We ran SevenNet-0 (machine-learned potential) on trigonal BaRuSbO6 [P312, No. 149] (remark: without LO-TO splitting) and found that its ω_max(Γ) is 587 1/cm.

When BaCa3Zn2N2As2 [Pm] is calculated with PET-OMat-S (machine-learned potential) (remark: without LO-TO splitting), the ω_max(Γ) is 588 1/cm.

We ran MACE-MPA-0 (machine-learned potential) on CdGa4S7 [C2/c] (remark: without LO-TO splitting) and found that its ω_max(Γ) is 373 1/cm.

When tetragonal MgBePb2P4 [I-4, No. 82] is calculated with PBEsol (remark: without LO-TO splitting), the ω_max(Γ) is 559 1/cm.

We ran MACE-MPA-0 (machine-learned potential) on HfTa2Fe3 [P4/mmm] (remark: without LO-TO splitting) and found that its ω_max(Γ) is 216 1/cm.

When IrSeF [P3m1] is calculated with rev-vdW-DF2 (remark: without LO-TO splitting), the ω_max(Γ) is 318 1/cm.

When hexagonal Sc4InC2Pb [P-6m2, No. 187] is calculated with PBEsol (remark: without LO-TO splitting), the ω_max(Γ) is 542 1/cm.

We ran PBEsol on monoclinic ordered CaS0.8Se0.2 [C2/m, No. 12] (remark: without LO-TO splitting) and found that its ω_max(Γ) is 275 1/cm.

When Pt3Rh3Al2 [Pmmm] is calculated with PET-OMat-S (machine-learned potential) (remark: without LO-TO splitting), the ω_max(Γ) is 265 1/cm.

We ran PBEsol on orthorhombic TiCuAl [Imma, No. 74] (remark: without LO-TO splitting) and found that its ω_max(Γ) is 499 1/cm.

When monoclinic ordered GeS0.2Te0.8 [C2/m, No. 12] is calculated with PET-MAD-S 1.6 (machine-learned potential) (remark: without LO-TO splitting), the ω_max(Γ) is 166 1/cm.

We ran SevenNet-0 (machine-learned potential) on tetragonal BaSnZrTiO6 [P4mm, No. 99] (remark: without LO-TO splitting) and found that its ω_max(Γ) is 800 1/cm.